First-principles data

r2SCAN+rVV10 run on SnGd₂O₅ [R3̄m] finished: volume = 12.8 Å³ per atom